{"compound": "MFM capacitor at 0 V (ferroelectric: Pca21 Hf0.5Zr0.5O2 (001), both electrodes: Si-terminated CoSi2 (001))", "system": "8 cation planes thick, ordered alloy, fluorite-type CoSi2 strained to fit the film, abrupt single-domain model, polarization counted from cubic fluorite, with 1/2 F added for each outermost cation at its top interface, polarized away from the top interface", "method": "r²SCAN+rVV10", "remark": "not checked against measurements; the electrode is strained by up to 5.1%; an electrode reconstructed", "electron barrier shift ΔΦe at the upper interface (nonstoichiometric minus stoichiometric) [eV]": 0.00}